DFT results

We ran HSE03 on Rh₂NiInC (space group P4/mmm, #123) and found that its calculated band gap is 0.0 eV.
When SrCrMn₂F₈ (100) (space group Cmmm, #65) (film thickness 10.5 Å) is calculated with HSE (remark: not the ground state), the calculated band gap is 2.3 eV.
We ran HSE on YbAu₂Si₂ (space group I4/mmm, #139) and found that its calculated band gap is 0.0 eV.
In experiments on bulk Mg3La (Fm-3m), the band gap is 0 eV (a metal, no gap). We ran GGA-PBEsol on Mg₃La (0001) (space group P6₃/mmc, #194) (film thickness 7.9 Å) and found that its calculated band gap is 0.0 eV.
When Sr₂Sc₄S₅O₃ (space group Amm2, #38) is calculated with vdW-DF, the calculated band gap is 1.2 eV.
We ran GGA-PBEsol on Ag3BrI2 (space group Imm2) and found that its calculated band gap is 1.1 eV.
We ran B1WC on Li₂La₄AgAuO₄Se₄ (space group I-42m, #121) and found that its calculated band gap is 2.5 eV.
When a slab model of the (110) surface of La₃RhAu (~12 Å thick, indexed on the ordered crystal's axes, outermost La replaced by Y) is calculated with HSE, the calculated band gap is 0.0 eV.